First-principles data

Task: estimate the transition-state theory on r2SCAN+rVV10 result for the reaction Ru(PhEt)(Et-chd) → Ru(PhEt)* + Et-chd* (Ru(PhEt)(Et-chd) = (1-ethyl-1,4-cyclohexadiene)(ethylbenzene)ruthenium) at a full inhibitor layer of bis(dimethylamino)dimethylsilane (bound by SiMe2(NMe2)2 → SiC4H12N* + C2H6N*; 1.1 per nm²), less one molecule per cell, on clean TiN(100) surface (1.78 nm² cell, gas at 10 Pa) (remark: not checked against measurements; from a constrained structure, not a true saddle; its electronic state is in doubt; with estimated vibrations).
Answer: Arrhenius activation energy of the reaction from the adsorbed state (250 °C) 0.83 eV, log10 of the prefactor of the reaction from the adsorbed state in s⁻¹ (250 °C) 13.1, log10 of the rate constant of the reaction from the adsorbed state in s⁻¹ (250 °C) 5.1, log10 of the reverse rate constant in s⁻¹ (250 °C) -3.6 and log10 of the reaction probability per collision (250 °C) -1.5

Task: estimate the transition-state theory on optB88-vdW//r2SCAN+rVV10 result for the reaction O-H* + Ru(EtCp)2 → O-Ru(EtCp)* + EtCpH (Ru(EtCp)2 = bis(ethylcyclopentadienyl)ruthenium) at a full inhibitor layer of tris(dimethylamino)(methyl)silane (bound by SiMe(NMe2)3 + H* → SiC5H15N2* + C2H7N; 1.4 per nm²), less one molecule per cell, on amorphous SiO2 with 4.1 OH per nm² (1.45 nm² cell, gas at 10 Pa) (remark: not checked against measurements; one patch of a glass that a learned potential made; the slab has a lower form; with estimated vibrations).
Answer: Arrhenius activation energy of the reaction from the adsorbed state (250 °C) 1.87 eV, log10 of the rate constant of the reaction from the adsorbed state in s⁻¹ (250 °C) -5.3, log10 of the reverse rate constant in s⁻¹ (250 °C) 1.1, Arrhenius activation energy of desorption of the gaseous product (250 °C) 2.04 eV, log10 of the rate constant of desorption of the gaseous product in s⁻¹ (250 °C) -3.5 and log10 of the forward rate per site in s⁻¹, ignoring the reverse reaction (250 °C) -6.5

Q: What does transition-state theory on optB88-vdW//r2SCAN+rVV10 give for the reaction C6H4N3* + H2 → benzotriazole + H* at a full inhibitor layer of benzotriazole (bound by benzotriazole + NH2* → C6H4N3* + NH3; 3.4 per nm²) on amorphous Si3N4 surface with 4.3 NH2 nm⁻² and 4.3 NH nm⁻² (1.16 nm² cell, gas at 10 Pa) (remark: r2SCAN+rVV10 missed its lab check on layers' densities and losses; its edge-sharing tetrahedra may be unusually reactive; one patch of a glass that a learned potential made; the slab has a lower form)?
A: The Arrhenius activation energy of the reaction from the adsorbed state (250 °C) is 2.45 eV, the log10 of the rate constant of the reaction from the adsorbed state in s⁻¹ (250 °C) is -13.5, the log10 of the reverse rate constant in s⁻¹ (250 °C) is -6.6, the Arrhenius activation energy of desorption of the gaseous product (250 °C) is 1.06 eV, the log10 of the rate constant of desorption of the gaseous product in s⁻¹ (250 °C) is 7.5 and the log10 of the reaction probability per collision (250 °C) is -25.4.

Task: estimate the transition-state theory on optB88-vdW//r2SCAN+rVV10 result for the reaction [C4H9S]* + AlCl3 → Cl* + [C4H9S]AlCl2* at a full inhibitor layer of butanethiol (bound by BuSH → C4H9S* + ½ H2; 6.1 per nm²), less one molecule per cell, on bare Cu(111) surface (1.48 nm² cell, gas at 10 Pa) (remark: not checked against measurements; from a constrained structure, not a true saddle; the top may be a constrained point on the way into the layer; with estimated vibrations).
Answer: Arrhenius activation energy of the reaction from the adsorbed state (250 °C) 0.33 eV, log10 of the rate constant of the reaction from the adsorbed state in s⁻¹ (250 °C) 8.9, log10 of the reverse rate constant in s⁻¹ (250 °C) 4.9 and log10 of the forward rate per site in s⁻¹, ignoring the reverse reaction (250 °C) 2.3

Q: What does transition-state theory on optB88-vdW//r2SCAN+rVV10 give for the reaction HfCp2Cl2 → Hf(C5H5)2Cl* + Cl* (HfCp2Cl2 = dichlorobis(cyclopentadienyl)hafnium) at a full inhibitor layer of butanethiol (bound by BuSH → C4H9S* + ½ H2; 5.7 per nm²) on bare Ru(0001) surface (1.57 nm² cell, gas at 10 Pa) (remark: not checked against measurements; a surface atom is drawn up, over an unknown barrier; from a constrained structure, not a true saddle; the inhibitors move aside, over an unknown barrier; with estimated vibrations)?
A: The Arrhenius activation energy of the reaction from the adsorbed state (250 °C) is 5.43 eV, the log10 of the rate constant of the reaction from the adsorbed state in s⁻¹ (250 °C) is -40.7 and the log10 of the reaction probability per collision (250 °C) is -52.5.

Q: What does transition-state theory on ωB97M-V//r2SCAN+rVV10 give for the reaction [C4H7O2]* + HfCp(NMe2)3 → NMe2* + [C4H7O2]Hf(C5H5)(NMe2)2* (HfCp(NMe2)3 = (cyclopentadienyl)tris(dimethylamido)hafnium) at a full inhibitor layer of butanoic acid (bound by nPrCOOH + OH* → C4H7O2* + H2O; 5.0 per nm²) on amorphous HfO2 with 6.7 OH per nm² (1.19 nm² cell, gas at 10 Pa) (remark: not checked against measurements; from a constrained structure, not a true saddle; one patch of a glass that a learned potential made; with estimated vibrations)?
A: The Arrhenius activation energy of the reaction from the adsorbed state (250 °C) is 3.69 eV, the log10 of the rate constant of the reaction from the adsorbed state in s⁻¹ (250 °C) is -27.4 and the log10 of the reaction probability per collision (250 °C) is -38.3.

Q: What does transition-state theory on ωB97M-V//r2SCAN+rVV10 give for the reaction O-H* + MoO2Cl2 → O-MoO2Cl* + HCl at a full inhibitor layer of pyridine (bound by pyridine → pyridine*; 0.9 per nm²) on a-Al2O3 with an OH site density of 7.2 sites/nm² (1.11 nm² cell, gas at 10 Pa) (remark: not checked against measurements; one patch of a glass that a learned potential made; the slab has a lower form; with estimated vibrations)?
A: The Arrhenius activation energy of the reaction from the adsorbed state (400 °C) is 1.01 eV, the log10 of the rate constant of the reaction from the adsorbed state in s⁻¹ (400 °C) is 5.7 and the log10 of the reaction probability per collision (400 °C) is 0.0.

Q: What does transition-state theory on rev-vdW-DF2//r2SCAN+rVV10 give for the reaction RuO3(OH)* + H2 → (RuO3(OH)·H2)* (with its H-H bond parted) on Cu2O(100) with 5.6 bridging OH per nm² (a model of copper's native oxide), carrying the product of O-H* + RuO4 → O-RuO3(OH)* (1.43 nm² cell, gas at 10 Pa) (remark: not checked against measurements; the precursor's own reaction is doubtful)?
A: The Arrhenius activation energy of the reaction from the adsorbed state (250 °C) is 0.39 eV, the log10 of the rate constant of the reaction from the adsorbed state in s⁻¹ (250 °C) is 7.1, the log10 of the reverse rate constant in s⁻¹ (250 °C) is -9.5 and the log10 of the reaction probability per collision (250 °C) is -6.0.

Q: What does transition-state theory on r2SCAN+rVV10 give for the reaction MoCl5 → MoCl4* + Cl* at a full inhibitor layer of acetic acid (bound by AcOH + OH* → C2H3O2* + H2O; 4.1 per nm²) on amorphous TiO2 with 4.1 OH per nm² (1.46 nm² cell, gas at 10 Pa) (remark: not checked against measurements; one patch of a glass that a learned potential made; with estimated vibrations)?
A: The Arrhenius activation energy of the reaction from the adsorbed state (400 °C) is 0.66 eV, the log10 of the prefactor of the reaction from the adsorbed state in s⁻¹ (400 °C) is 13.2, the log10 of the rate constant of the reaction from the adsorbed state in s⁻¹ (400 °C) is 8.2, the log10 of the reverse rate constant in s⁻¹ (400 °C) is 10.9 and the log10 of the forward rate per site in s⁻¹, ignoring the reverse reaction (400 °C) is 1.5.

Q: What does transition-state theory on rev-vdW-DF2//r2SCAN+rVV10 give for the reaction Ru(tmm)(CO)3 → C7H5O3Ru* + H* (by C-H scission; Ru(tmm)(CO)3 = tricarbonyl(trimethylenemethane)ruthenium) at a full inhibitor layer of ethanol (bound by EtOH → C2H5O* + ½ H2; 5.9 per nm²) on bare Mo(110) surface (1.54 nm² cell, gas at 10 Pa) (remark: not checked against measurements; an unconfirmed saddle; the inhibitors move aside, over an unknown barrier; with estimated vibrations)?
A: The Arrhenius activation energy of the reaction from the adsorbed state (250 °C) is 0.48 eV, the log10 of the rate constant of the reaction from the adsorbed state in s⁻¹ (250 °C) is 6.0, the log10 of the reverse rate constant in s⁻¹ (250 °C) is 6.3 and the log10 of the reaction probability per collision (250 °C) is -9.2.

Q: What does transition-state theory on ωB97M-V//r2SCAN+rVV10 give for the reaction O-H* + Ru(tmm)(CO)3 → O-Ru(CO)3(tmm·H)* (Ru(tmm)(CO)3 = tricarbonyl(trimethylenemethane)ruthenium) at a full inhibitor layer of aniline (bound by aniline + OH* → C6H6N* + H2O; 3.9 per nm²), less one molecule per cell, on a-Ta2O5 with an OH site density of 4.7 sites/nm² (1.27 nm² cell, gas at 10 Pa) (remark: not checked against measurements; one patch of a glass that a learned potential made; the slab has a lower form; with estimated vibrations)?
A: The Arrhenius activation energy of the reaction from the adsorbed state (250 °C) is 1.20 eV, the log10 of the rate constant of the reaction from the adsorbed state in s⁻¹ (250 °C) is 0.6, the log10 of the reverse rate constant in s⁻¹ (250 °C) is 0.5 and the log10 of the forward rate per site in s⁻¹, ignoring the reverse reaction (250 °C) is -6.9.

Q: What does transition-state theory on r2SCAN+rVV10 give for the reaction HfCl4 → HfCl3* + Cl* on disordered RuO2 layer on Ru(0001), with 3.8 OH per nm² (a model of ruthenium's native oxide) (1.57 nm² cell, gas at 10 Pa) (remark: this method missed its lab check on sticking probabilities; from a constrained structure, not a true saddle; includes a change of the surface's moments; one patch of a glass that a learned potential made; with estimated vibrations)?
A: The Arrhenius activation energy of the reaction from the adsorbed state (250 °C) is 0.30 eV, the log10 of the prefactor of the reaction from the adsorbed state in s⁻¹ (250 °C) is 11.8, the log10 of the rate constant of the reaction from the adsorbed state in s⁻¹ (250 °C) is 9.0 and the log10 of the forward rate per site in s⁻¹, ignoring the reverse reaction (250 °C) is 4.1.

Task: estimate the transition-state theory on rev-vdW-DF2//r2SCAN+rVV10 result for the reaction Ta(NMe2)5 → Ta(NMe2)4* + NMe2* (Ta(NMe2)5 = pentakis(dimethylamido)tantalum) at a full inhibitor layer of butanethiol (bound by BuSH → C4H9* + S* + ½ H2; 2.7 per nm²) on bare W(110) (1.48 nm² cell, gas at 10 Pa) (remark: not checked against measurements; an unconfirmed saddle; the inhibitors move aside, over an unknown barrier; with estimated vibrations).
Answer: Arrhenius activation energy of the reaction from the adsorbed state (250 °C) 1.94 eV, log10 of the rate constant of the reaction from the adsorbed state in s⁻¹ (250 °C) -9.1 and log10 of the forward rate per site in s⁻¹, ignoring the reverse reaction (250 °C) -17.9